Calculated properties

CdNb2O6 (Amm2) was studied in SCAN (remark: doubtful), where its reciprocal of the direction-averaged inverse hole effective mass equals 2.633 m_0.